Calculated properties

At the r2SCAN+rVV10 level, ZB GaN containing 25% gadolinium (cation basis) (unstressed, disorder represented by a single Ga36Gd12N48 quasirandom cell) shows a volume per cation of 25.79 Å³.